As1 Cu1 Te1 [Pmn2_1]; LDA (remark: doubtful: it includes the strain energy of another functional's geometry); energy of formation 0.1 eV per atom
Al1 Au1 Te4 Zn2 [I-42m], in the unit cell of AgZn2AlTe4; HISS; lowest optical phonon at the zone centre (negative if imaginary) 40.16 cm⁻¹
Al1 Ga1 N4 Sc2 [C2/m]; MS0; calculated smallest direct gap 2.149 eV
Cl1 Hg1 I1 O2 Pb1 Sr1 [Cm]; PBEsol; energy of formation -1.5 eV per atom
Rb2TeF4Br2 [I4/mmm]; LDA; hole mass (harmonic mean over directions) 0.465 m_e
B2 Mn1 [P6_3/mmc]; r²SCAN; net moment 0.6 μB per atom [lab value: B2 Mn1 (AlB2 type, P6/mmm): saturation moment per atom = 0.0833 μB (bulk magnetic measurements)]
Al1 C1 W2 [P6_3/mmc]; TM; energy of formation 0.0 eV per atom
InGaSTe2 [Cc], -1.5% biaxial strain in the (001) plane, other dimensions held; PBEsol+D3(BJ); calculated band gap 1.2 eV
Nb1 Si2 Ti1 [Immm]; MACE-MPA-0 (machine-learned potential); bulk modulus 166 GPa
Al5 In1 N6 [P3m1]; r²SCAN; lowest optical phonon at the zone centre (negative if imaginary) 78.91 cm⁻¹; mean lattice thermal conductivity at 300 K 106.1 W/(m K); lattice thermal conductivity across the c axis at 300 K 142.5 W/(m K); mean lattice thermal conductivity at 300 K with a single isotope of each element 106.5 W/(m K)
TiMoN [Pmn21]; r²SCAN; density of states within about 0.2 eV of the Fermi level 0.503 states/eV per atom; Drude plasma energy (mean over directions) 4.387 eV; resistivity times mean free path, ρλ (mean over directions) 11.26 10⁻¹⁶ Ω m²
Ba1 Co2 Sb2 [I4/mmm]; HSE06 (remark: doubtful: it relaxed to a cell whose proportions differ from the given one's by over 8%); energy of formation -0.5 eV per atom
Ge1 O7 Sc2 Si1 [Cm], -2.25% equibiaxial strain in (001), other strain components zero; PET-OMat-S (machine-learned potential); energy relative to the unstrained cell 12.18 meV/atom; mean in-plane stress, positive in tension -7.257 GPa
Ti2FeIr2PdAl2 [P-4m2]; LDA; net moment 0.1 μB per atom
Au8 Hf1 W1 [Cmmm]; HSE03; calculated band gap 0.0 eV
B1 Ga2 N1 P2 [Cm]; PET-MAD-S 1.6 (machine-learned potential); bulk modulus 129 GPa